Calculated properties

When a phosphorus substitutional on silicon neighboring interstitial hydrogen in zincblende silicon carbide (3C polytype, charge +1, spin 1/2, about C3v symmetry, nucleus: Si with 4 C at 1.86 to 1.92 Å, 2.66 Å from the atom with the most spin, mean of 3 alike) is calculated with DD-PBE0 on HSE06 geometries (remark: this charge is never the stable one; the isotropic part lacks core polarization), the ²⁹Si Fermi contact term is -36.6 MHz and the b(²⁹Si) (A∥ = a + 2b) is -1.23 MHz.
When a cadmium vacancy in zincblende cadmium telluride (charge -2, atom: Cd with 4 Te at 2.78 to 2.88 Å, 4.5 Å from the defect) is calculated with PBEsol ΔSCF on r2SCAN geometries (remark: such values missed their lab check, which had only other elements), the Cd 3d core-level shift relative to the perfect crystal is -0.56 eV.
When vacancy-mediated migration of vanadium in orthorhombic rhodium silicide (Pnma) (Rh-substitutional, in a pair with V_Rh, axes chosen so that c > a > b, rich limits at Δμi = 0 or zero vacancy formation energy, whichever is reached first, without other compounds) is calculated with RPBE on r2SCAN geometries (remark: the same calculation in r2SCAN missed its lab check; an upper bound; diffusion in real samples may be far faster), the Ea for diffusion, equilibrium cv, Rh-rich is 5.19 eV and the Ea for diffusion, equilibrium cv, Si-rich is 3.61 eV.
We ran HISS on Si on Hf's site near the interface of monoclinic HfO2(001) on amorphous SiO2 (in monoclinic HfO2, 5.8 Å from interface 1, at a 7-O coordinated site) (remark: one site in one model; a metastable level in HSE06; its depth differs with its charge; the same calculation in HSE06 missed its lab check) and found that its (+1/0) charge transition level above the VBM of monoclinic HfO2 is 1.33 eV.
We ran HISS on a Ge DB (O_3 back-bonds) with added F near the GeO2/Ge(111) interface (5.9 angstroms inside the GeO2 (amorphous) from interface 2) (remark: one site in one model; its depth differs with its charge; the site was built around H, so may be tight; a lower structure may be missing; not checked against measurements) and found that its binding energy Eb with respect to a free F atom (EF at the Ge VBM, Eb > 0 if bound) is 4.92 eV and its binding energy Eb with respect to a free F atom (EF at Ge mid-gap, Eb > 0 if bound) is 5.39 eV.
We ran LAK on r2SCAN geometries on an In atom (bonded to 5 O; 2.98 Å from the defect) at an O vacancy with one H 3.6 Å away (charge -1; as H on metal; the missing O was bonded to 3 In and 1 Ga; the metals nearest to the vacant site are Ga at 1.3 Å, In at 1.7 Å, In at 2.6 Å, In at 2.6 Å and In at 3.7 Å) in non-crystalline In-Ga oxide of metal composition In:Ga = 3:1 (remark: such values missed their lab check, which had only other elements; a learned potential made the glass; metals trap two of the electrons, and in HSE06 such forms are almost never as stable as charge +1) and found that its C_Q(¹¹⁵In) is 371 MHz.
When an O atom (bonded to 4 Zr at 2.18 to 2.44 Å; 4.6 Å from the defect's centre; 5.4 Å into the amorphous ZrO2 from the other interface) at an O vacancy (charge +1; spin moment 1 μB; 5.6 Å into the amorphous ZrO2 from the interface) in a stack of a-ZrO2 on a-Al2O3 is calculated with r2SCAN ΔSCF on HSE06 geometries (remark: atoms' shifts narrowly missed their lab check; one small model of the interface; the mean of any spin-split line; includes a wider rearrangement of the stack), the core-level shift (CLS) of O 1s from its mean binding energy inside the pristine (defect-free) amorphous ZrO2 is 0.00 eV.
We ran PBEsol on rescaled r2SCAN geometries on a free-standing 2.48 nm thick (010) film of orthorhombic zirconium disilicide (Cmcm) (atomic layers: 16, termination: Si on Zr (both faces), unrelaxed first interlayer spacing: 2.14 Å, temperature: 300 K, current direction: [001]) (remark: not checked against measurements) and found that its ballistic Landauer conductance per width is 13.5 G₀/nm, its G_ballistic/A is 0.427 ×10¹⁵ S/m², its area-normalized ballistic conductance relative to bulk is 1.13 and its σ/σ_bulk in the constant relaxation time approximation with τ = τ_bulk is 0.971.
When the gas-phase abstraction reaction of CoCl2 with SiCl3 to give CoCl and SiCl4 is calculated with transition-state theory with Eckart tunneling on ωB97M-V//ωB97X-D3(BJ) (remark: not checked against measurements; in ωB97M-V at 300 °C it's limited by collisions, so only an upper bound; overstated, as the saddle lies below the reactants), the log10(k∞/cm³ molecule⁻¹ s⁻¹) at 100 °C is -9.6, the log10(k∞/cm³ molecule⁻¹ s⁻¹) at 200 °C is -9.5, the log10(k∞/cm³ molecule⁻¹ s⁻¹) at 300 °C is -9.5 and the log10(k∞/cm³ molecule⁻¹ s⁻¹) at 400 °C is -9.4.
We ran optB88-vdW//rev-vdW-DF2 on the reaction Ni(iPr-dad)2(g) + 10 CH3CH2OH(g) → Ni(s) + 10 CH2CHOH(g) + 4 HCN(g) + 12 CH4(g) (iPr-dad: 1,4-diisopropyl-1,4-diazabutadiene) (remark: this method missed its lab check, putting depositions too far uphill) and found that its reaction energy (electronic) is 9.62 eV, its ΔrG at 200 °C, pi = 1 bar for every gas is -2.98 eV, its ΔrG at 300 °C, pi = 1 bar for every gas is -5.26 eV and its ΔrG at 400 °C, pi = 1 bar for every gas is -7.52 eV.
We ran r²SCAN on a Ga atom (bonded to 5 O; 3.35 Å from the defect) at an O vacancy holding two H (charge 0; as two H on metals; the missing O was bonded to 2 In, 1 Ga and 1 Zn; nearest metals Zn at 1.7 Å, Ga at 2.0 Å, In at 2.8 Å, In at 2.8 Å and In at 3.2 Å) in amorphous In-Ga-Zn oxide (In:Ga:Zn = 3:2:1) (remark: not checked against measurements; a learned potential made the glass; includes a lasting rearrangement of the glass; with the core hole its sign may differ) and found that its initial-state Ga 1s core-level binding energy shift relative to the Ga average in the defect-free film is -0.04 eV and its defect-induced initial-state shift in the Ga 1s binding energy of the same atom is -0.14 eV.
When a Ga atom (bonded to 3 O and 1 H; to 4 O without the defect; 1.79 Å from the defect) at an O vacancy holding two H (charge +2; as one H on metal and a hydroxyl; the missing O was bonded to 1 In and 2 Ga; nearest metals Ga at 1.8 Å, Ga at 1.9 Å, In at 2.5 Å, Ga at 3.2 Å and Ga at 3.6 Å) in amorphous In-Ga oxide (In:Ga = 1:5) is calculated with r²SCAN (remark: such values missed their lab check; a learned potential made the glass), the ⁷¹Ga QCC (C_Q) is 43.9 MHz and the electric field gradient asymmetry parameter is 0.41.
We ran r2SCAN+rVV10 on the band of the Si-O stretch of OH bonded to Si (mixed with the bend of OH bonded to Si; motion of the slab's own bonds; the higher in wavenumber of 2 such; 3 modes per cell) on Si0.5Ge0.5(100), with OH on each dimer's Si and H on its Ge, on alternate sides of the row (1.2 nm² cell) (remark: not checked against measurements; one random arrangement of the alloy) and found that its IIR per cell (E ⊥ surface) is 5.5 km/mol.
We ran rev-vdW-DF2 on a 4-atom Re cluster on monolayer MoSe2 (unreacted with the surface) (remark: the same calculation in r2SCAN+rVV10 missed its lab check; rests on an intact structure that is metastable against reacting with the surface) and found that its energy of the heaped or upright form relative to the flat-lying form is -0.75 eV.
We ran r2SCAN+rVV10 on a C atom (bonded to 3 H and C; one of 2 alike) of intact adsorbed acetone on clean (100) facet of the cubic polymorph of TaN (distorted structure) (surface concentration Γ = 0.65 nm⁻²) (remark: the thin slab distorts; the surface is metastable, as it has a lower form) and found that its shortest C–H bond is 1.09 Å, its distance from C to its farthest bonded H neighbor is 1.10 Å, its interatomic distance between bonded C atoms is 1.52 Å and its height along the surface normal, measured from the adsorbate-free slab's topmost heavy atom is 2.5 Å.
When wurtzite GaN with Be on 4.17% of the cation sites and Si on 4.17% of the cation sites (stress-free, one quasi-random Ga44Be2Si2N48 cell) is calculated with GGA-PBEsol (remark: not checked against measurements), the longitudinal sound velocity v33^D is 8.12 km s⁻¹.
When gaseous P(SiH3)3 (name: tris(silyl)phosphine) is calculated with binary-encounter-Bethe (BEB) theory on G0W0 levels//ωB97X-D3(BJ) (remark: not checked against measurements), the total ionisation cross section σ_ion for 10 eV electrons is 0.0683 Å², the total ionisation cross section σ_ion for 12 eV electrons is 0.870 Å², the total ionisation cross section σ_ion for 15 eV electrons is 3.64 Å², the total ionisation cross section σ_ion for 20 eV electrons is 8.45 Å², the total ionisation cross section σ_ion for 30 eV electrons is 14.5 Å² and the total ionisation cross section σ_ion for 50 eV electrons is 17.9 Å².
We ran r2SCAN+rVV10//rev-vdW-DF2 on H2 adsorbed on Ru(10-15) precovered with 1.2 cymene per nm² (1.69 nm² cell, cymene: p-cymene) (remark: the same calculation in rev-vdW-DF2 missed its lab check on clean surfaces; an adsorbed state may be short-lived; it may split as it lands) and found that its Ead (negative = bound) is -1.02 eV.
We ran r²SCAN on a single N atom inserted into amorphous Ta75Si25 (in one cell, at the highest saddle of the easiest endless path, with nearby atoms Si 1.82, Ta 2.12, Ta 2.14, Ta 2.36, Ta 2.44, Ta 2.65 Å away) (remark: a learned potential made the glass; no mode is imaginary here, as the unstable one also moves the host) and found that its vibrational frequency ν_min of N (lowest of 3 modes, fixed host) is 103 cm⁻¹, its partial-Hessian vibrational frequency (only the N atom displaced, middle of three modes) is 380 cm⁻¹ and its highest of the three N vibrational frequencies with host atoms fixed is 627 cm⁻¹.
When a fluorine substitutional on oxygen neighboring a scandium substitutional on zirconium in monoclinic zirconia (charge +1, spin 1/2, on the O site with 3 Zr at a mean 2.09 Å, about C1 symmetry, nucleus: O with 3 Zr at 2.04 to 2.22 Å, 2.69 Å from the atom with the most spin) is calculated with HSE, the ¹⁷O principal hyperfine coupling constant (smallest in magnitude) is -0.44 MHz, the ¹⁷O principal hyperfine coupling constant (middle by magnitude) is -0.93 MHz, the largest-magnitude principal value of the ¹⁷O hyperfine tensor is -33.7 MHz and the core-polarisation term of the isotropic ¹⁷O HFCC is 9.31 MHz.
When Gd-doped layered hexagonal GaN (33.3% of cation sites, layers held flat) (in-plane lattice fixed to that of wurtzite (0001) at +1% biaxial strain, one Ga32Gd16N48 special quasirandom structure) is calculated with GGA-PBEsol (remark: not checked against measurements), the lattice parameter a is 3.439 Å and the cell length c is 5.161 Å.
We ran LAK on r2SCAN geometries on an O atom (bonded to 3 Ga; 3.71 Å from the defect) at interstitial H (charge -1; as a hydroxyl; nearest metals Ga at 2.4 Å, Zn at 2.5 Å, Zn at 2.7 Å, Ga at 3.2 Å and Ga at 3.2 Å) in amorphous Ga-Zn oxide (Ga:Zn = 2:1) (remark: such values missed their lab check; a learned potential made the glass; metals trap two of the electrons) and found that its C_Q (e²qQ/h) of ¹⁷O is 4.60 MHz.
We ran HSE06 ΔSCF on r2SCAN+rVV10 geometries on a C atom (bonded to 3 H and B; one of 2 alike) of intact adsorbed BMe3 on hydroxylated m-HfO2(-111) with terminal and bridging OH coverages of 2.3 and 2.3 nm⁻² (surface concentration Γ = 0.76 nm⁻²) (remark: its lab check passed, but had no case like this) and found that its C 1s binding energy (referenced to the vacuum level of the adsorbate-free surface, calibrated to one measured line) is 287.94 eV.
When near-interface Ti_Si in SiO2/4H-SiC (polar faces) (1.3 Å into the amorphous SiO2 from interface 2, the C face, (000-1), of 4H-SiC against SiO2, at a site bonded to 1 C + 3 O) is calculated with HSE (remark: one site in one model; shallow levels aren't counted), the lowest-energy charge state throughout the 4H-SiC gap is 0.00 e.
We ran HSE on P on Al's site in luzonite Ga3AlAs4 (P-43m) (an ordered alloy) (remark: a charge may not be stable) and found that its zero-phonon line for electron capture in charge state +2 is 0.84 eV, its relaxation energy for electron capture in charge state +2 is 0.18 eV, its average phonon energy ⟨ħω⟩ for electron trapping at a defect of charge +2 is 25 meV, its Huang–Rhys factor S (lower bound, electron capture, q = +2) is 7.3, its classical barrier for nonradiative electron capture in the +2 charge state is 0.58 eV and its luminescence band maximum for radiative capture of an electron by the defect with charge +2 is 0.66 eV.
We ran ωB97X-D3(BJ) on gaseous NiH(PH2)(CO)3 (remark: a species has a lower, rearranged form) and found that its dipole moment μ is 1.28 D.
When an O atom (bonded to 1 In and 3 Zn; 3.39 Å from the defect) at an O vacancy with one H 2.3 Å away (charge -1; as H on metal; the missing O was bonded to 1 In and 4 Zn; the metals nearest to the vacant site are Zn at 1.5 Å, Zn at 1.7 Å, Zn at 2.0 Å, Zn at 2.4 Å and In at 2.4 Å) in non-crystalline In-Zn oxide of metal composition In:Zn = 1:5 is calculated with HSE06 on r2SCAN geometries (remark: such values missed their lab check; a learned potential made the glass; it may ionize in a larger cell; metals trap two of the electrons, and in HSE06 such forms are almost never as stable as charge +1), the C_Q (e²qQ/h) of ¹⁷O is 2.16 MHz.
We ran rev-vdW-DF2 on the band of the antisymmetric Si-N stretch of NH bonded to two Si (one mode per cell) at the reacting site after the step N-H* + SiHCl3 → N-SiHCl2* + HCl on β-Si3N4(0001) covered with NH2 (6.0 nm⁻²) and NH (6.0 nm⁻²) (in-plane cell area of 1.5 nm²) (remark: the product may have lower forms) and found that its average length of the stretching bonds is 1.700 Å.
When the AlBrCl–Cl bond-breaking step AlBrCl2* → AlBrCl* + Cl* on Al-terminated D023-ZrAl3(110) is calculated with harmonic transition-state theory on optB88-vdW//rev-vdW-DF2 (remark: the same calculation in rev-vdW-DF2 missed its lab check on barriers), the log10(kf/s⁻¹) at 200 °C is 11.5, the log10(kf/s⁻¹) at 300 °C is 11.7, the log10(kf/s⁻¹) at 400 °C is 11.9, the log10 of the site-normalized backward rate constant in s⁻¹ at unit coverages, 300 °C is 11.2 and the log10 of the probability of reaction per surface impingement from the gas at 300 °C is 0.0.
We ran HSE06 on r2SCAN geometries on a Ga atom (bonded to 4 O; 3.72 Å from the defect) at interstitial H (charge -1; as a hydroxyl; nearest metals In at 2.4 Å, Ga at 2.5 Å, Ga at 2.7 Å, In at 2.8 Å and In at 2.8 Å) in amorphous In-Ga-Zn-O (In:Ga:Zn = 1:4:1) (remark: such values missed their lab check; a learned potential made the glass; metals trap two of the electrons, and in HSE06 such forms are almost never as stable as charge +1; includes a lasting rearrangement of the glass) and found that its ⁷¹Ga QCC (C_Q) is -13.0 MHz.
We ran ωB97M-V//ωB97X-D3(BJ) on the gas-phase ion-pair formation e⁻ + GaCl2(hfac) → GaCl(hfac)⁺ + Cl⁻ + e⁻ (hfac: hexafluoroacetylacetonato) (remark: not checked against measurements) and found that its reaction threshold energy from thermochemistry at 0 K is 8.07 eV.
We ran rev-vdW-DF2 on outward diffusion of F at the Ni/Si-terminated NiSi(010) surface (axes b < a < c, 1.7 F atoms/nm², from its most stable site 2.15 to 4.3 Å deep to that up to 2.15 Å deep) (remark: not checked against measurements; a lower route may have been missed; the saddle leads to a state with a displaced host atom; not the effective barrier, as the route passes a lower minimum that would trap the atom) and found that its saddle-point energy relative to the initial site, ZPE not included is 0.16 eV.